{"compound": "KCO2N3", "space_group": "P21/c, monoclinic", "method": "r2SCAN shifted to the HSE06 gap", "refractive index at 589 nm at 12° to the c axis": 1.51, "refractive index n_b at 589 nm": 1.61, "principal refractive index at 589 nm (31° from a)": 2.02}
{"compound": "IrSeBr", "space_group": "P3m1", "method": "r2SCAN+rVV10 shifted to the HSE06 gap", "ordinary refractive index at 589 nm": 3.67, "RI at 589 nm (along c)": 3.13}